At the DFT (LDA) level, a neutral Y vacancy defect (next to 3 Ge, 2 Se and 1 Te) in Y$_6$Ge$_3$Se$_2$Te in C2/m, #12 (36-atom supercell, elemental reference states) (remark: doubtful: it includes the strain energy of another functional's geometry) shows a defect formation energy of 4.86 eV.

According to DFT-r2SCAN, a neutral Ni-on-Ti antisite defect in Ti$_2$NiZn$_5$ in I4/mmm, #139 (32-atom supercell, elemental reference states) has a defect formation energy of 0.09 eV.

According to SevenNet-l3i5 (machine-learned potential), a neutral S vacancy defect (site 2 of 4) in TaNb$_2$MoS$_8$ in Pmm2, #25 (24-atom supercell, elemental reference states) (remark: doubtful: it includes the strain energy of another functional's geometry) has a defect formation energy of 1.95 eV.

According to DFT-HSE06, a neutral Rh-on-Ga antisite defect in Y$_2$RhGa$_6$ in P$\bar{3}$, #147 (27-atom supercell, elemental reference states) (remark: doubtful: it includes the strain energy of another functional's geometry) has a defect formation energy of -0.94 eV.

At the DFT-PBEsol level, a neutral Ta-on-Ni antisite (12-fold site) in TaNi7As2 in I4/mmm (50-atom cell, from the pure elements) shows a defect formation energy of 1.12 eV.

At the optB88-vdW level, a neutral interstitial H atom in Sc$_6$RuP$_2$ in P31m, #157 (27-atom supercell, elemental reference states) (remark: doubtful: it includes the strain energy of another functional's geometry) shows a defect formation energy of -0.71 eV.

According to MACE-MPA-0 (machine-learned potential), a neutral interstitial O atom in Sc$_6$AsP$_2$Sb$_3$ in C2/m, #12 (36-atom supercell, elemental reference states) has a defect formation energy of -2.30 eV.

At the r²SCAN+rVV10 level, a neutral Rh vacancy defect (4-fold site) in Ti$_2$FeRh$_5$B$_2$ in P4/mbm, #127 (40-atom supercell, elemental reference states) (remark: doubtful: it includes the strain energy of another functional's geometry) shows a defect formation energy of 1.98 eV.

According to DFT-PBEsol, a neutral Sn vacancy (site 3 of 4) in Ba2Ga3Sn5 in P-4m2 (30-atom cell, from the pure elements) has a defect formation energy of 0.15 eV.

According to MACE-MPA-0 (machine-learned potential), a neutral interstitial O atom in Ba$_2$ZnN$_2$ in I4/mmm, #139 (25-atom supercell, elemental reference states) has a defect formation energy of -2.47 eV.

According to DFT-HSE06, a neutral In vacancy in Ni4CuIn in F-43m (24-atom cell, from the pure elements) (remark: not the ground state; doubtful: it includes the strain energy of another functional's geometry) has a defect formation energy of 3.20 eV.

According to DFT-r2SCAN, a neutral Ti vacancy defect (next to 4 Co, 6 Ti and 4 Zn) in Ti$_4$CoZn$_3$ in P4/mmm, #123 (32-atom supercell, elemental reference states) (remark: doubtful: a missing or small moment may come from starting with too little spin, or none) has a defect formation energy of 1.43 eV.

According to PBEsol+D3, a neutral K vacancy defect (12-fold site) in K$_3$BiAs$_6$Se$_{12}$ in P$\bar{3}$, #147 (44-atom supercell, elemental reference states) (remark: doubtful: it includes the strain energy of another functional's geometry) has a defect formation energy of 3.74 eV.

At the vdW-DF2 level, a neutral Al vacancy defect (8-fold site) in Y$_2$Pt$_4$NiAl$_3$ in P$\bar{4}$m2, #115 (30-atom supercell, elemental reference states) (remark: doubtful: it includes the strain energy of another functional's geometry) shows a defect formation energy of 1.13 eV.

According to r²SCAN+D3(BJ), a neutral Sn vacancy defect in ordered MgSn$_{0.5}$Ge$_{0.5}$N$_2$ in Pc, #7 (32-atom supercell, elemental reference states) (remark: doubtful: it includes the strain energy of another functional's geometry) has a defect formation energy of 7.79 eV.

At the DFT (LDA) level, a neutral Sc-on-Y antisite in YScTe in P4/nmm (24-atom cell, from the pure elements) (remark: doubtful: it includes the strain energy of another functional's geometry) shows a defect formation energy of 0.61 eV.

According to DFT-PBEsol, a neutral Ru-on-Mg antisite defect (site 2 of 3) in Mg$_3$Ru in I4/mmm, #139 (Ru-rich limit, 32-atom supercell) has a defect formation energy of 1.15 eV.

At the DFT-r2SCAN level, a neutral Y-on-In antisite in YAuIn in P31m (27-atom cell, from the pure elements) shows a defect formation energy of 0.55 eV.

At the SevenNet-l3i5 (machine-learned potential) level, a neutral As vacancy defect (site 2 of 5) in ordered Ga$_{0.75}$Al$_{0.25}$P$_{0.375}$As$_{0.625}$ in Pm, #6 (32-atom supercell, elemental reference states) shows a defect formation energy of 3.14 eV.

At the DFT (LDA) level, a neutral Cs vacancy defect (17-fold site) in CsSiTe$_3$ in Cc, #9 (40-atom supercell, elemental reference states) (remark: doubtful: it includes the strain energy of another functional's geometry) shows a defect formation energy of 3.17 eV.

At the r²SCAN+rVV10 level, a neutral interstitial B atom in La$_3$Fe$_2$Cu$_2$Si$_4$ in Immm, #71 (33-atom supercell, elemental reference states) (remark: doubtful: it includes the strain energy of another functional's geometry) shows a defect formation energy of 1.54 eV.

At the DFT-PBEsol level, a neutral Zr-on-W antisite defect in ordered Zr$_{0.5}$Ti$_{0.5}$WSi$_4$ in C222, #21 (24-atom supercell, elemental reference states) shows a defect formation energy of -0.78 eV.

According to SevenNet-l3i5 (machine-learned potential), a neutral Co vacancy in Mn2CoAl3 in P4/mmm (24-atom cell, from the pure elements) has a defect formation energy of 1.35 eV.

At the BLYP level, a neutral Ir vacancy defect (10-fold site) in SrIr$_6$SiAs$_3$ in P$\bar{6}$m2, #187 (33-atom supercell, elemental reference states) (remark: doubtful: it includes the strain energy of another functional's geometry) shows a defect formation energy of -0.53 eV.